Task: estimate the r2SCAN+D3(BJ)-ATM result for v$_{S}^{0}$ (site 2 of 2) in 4H-zinc(II) sulfide (32-atom cell, Zn-rich).
Answer: defect formation enthalpy ΔH$_f$ 2.25 eV

Q: What does DFT-LDA give for Cu$_{i}^{0}$ in rhombohedral Zr$_3$Si$_3$N$_8$ (R3, rhombohedral) (28-atom cell, from the pure elements) (remark: doubtful: it includes the strain energy of another functional's geometry)?
A: The defect formation enthalpy ΔH$_f$ is 2.82 eV.

Task: estimate the DFT-LDA result for Ta$_{i}^{0}$ in monoclinic NbTa$_5$N$_3$ (Cm, monoclinic) (27-atom cell, from the pure elements) (remark: doubtful: it includes the strain energy of another functional's geometry).
Answer: defect formation enthalpy ΔH$_f$ 8.01 eV

Q: What does SevenNet-l3i5 (machine-learned potential) give for a neutral Si vacancy (site 3 of 6) in GeSi11 (P-4m2) (48-atom cell, Si-rich)?
A: The defect formation enthalpy ΔH$_f$ is 2.37 eV.

Q: What does SevenNet-0 (machine-learned potential) give for v$_{Sc}^{0}$ in trigonal SnAgSc (P31m, trigonal) (27-atom cell, from the pure elements)?
A: The defect formation enthalpy ΔH$_f$ is 1.98 eV.

Q: What does r2SCAN meta-GGA give for v$_{Co}^{0}$ in B2 cobalt monoaluminide (32-atom cell, Co-rich)?
A: The defect formation enthalpy ΔH$_f$ is 1.37 eV.

Q: What does PET-OMat-S+D3(BJ) (machine-learned potential) give for v$_{In}^{0}$ (next to 1 In and 3 Se) in rhombohedral In$_2$SeS (R3m, rhombohedral) (28-atom cell, from the pure elements)?
A: The defect formation enthalpy ΔH$_f$ is 2.02 eV.

Task: estimate the MACE-MPA-0 (machine-learned potential) result for v$_{O}^{0}$ (next to 3 Sn) in orthorhombic Sn$_3$SiO$_8$ (Cmmm, orthorhombic) (24-atom cell, from the pure elements).
Answer: defect formation enthalpy ΔH$_f$ 4.51 eV

Task: estimate the vdW-DF2 result for a neutral Ga vacancy in MgScGaO4 (Imma) (28-atom cell, from the pure elements) (remark: doubtful: it includes the strain energy of another functional's geometry).
Answer: defect formation enthalpy ΔH$_f$ 7.47 eV

Task: estimate the DFT-LDA result for v$_{Si}^{0}$ in alpha-quartz silicon(IV) oxide (27-atom cell, Si-rich) (remark: doubtful: it includes the strain energy of another functional's geometry).
Answer: defect formation enthalpy ΔH$_f$ 17.03 eV

Q: What does GGA-PBEsol give for a neutral Pt vacancy (site 2 of 3) in IrPt3Al6 (P3m1) (30-atom cell, from the pure elements)?
A: The defect formation enthalpy ΔH$_f$ is 2.91 eV.

Task: estimate the GGA-PBEsol result for v$_{Cr}^{0}$ (6-fold site) in monoclinic dichromium pentafluoride (C2/c, monoclinic) (28-atom cell, Cr-rich).
Answer: defect formation enthalpy ΔH$_f$ 1.73 eV

Task: estimate the MACE-MPA-0 (machine-learned potential) result for H$_{i}^{0}$ in tetragonal Ni$_2$YGe$_2$ (I4/mmm, tetragonal) (25-atom cell, from the pure elements).
Answer: defect formation enthalpy ΔH$_f$ 0.17 eV

Task: estimate the PET-OMat-S (machine-learned potential) result for a neutral Zr vacancy in ZrTa2C3 (Pmmn) (24-atom cell, from the pure elements).
Answer: defect formation enthalpy ΔH$_f$ 5.75 eV

Task: estimate the r2SCAN meta-GGA result for Ga$_{Al}^{0}$ (site 2 of 3) in triclinic Al$_3$GaMg$_2$O$_8$ (P1, triclinic) (28-atom cell, from the pure elements).
Answer: defect formation enthalpy ΔH$_f$ 3.48 eV

Task: estimate the vdW-DF2 result for Sn$_{Si}^{0}$ in cubic SnSi$_3$C$_4$ (P$\bar{4}$3m, cubic) (64-atom cell, from the pure elements) (remark: doubtful: it includes the strain energy of another functional's geometry).
Answer: defect formation enthalpy ΔH$_f$ 3.68 eV